DFT results

Formula	Space group	Case	Functional	Energy of the cheapest swap of two unlike atoms [eV]
In2SnTe	I-42d	elements: metals	r²SCAN+rVV10	0.52
Sr3GaN3	P63/m	-	DFT-r2SCAN	4.06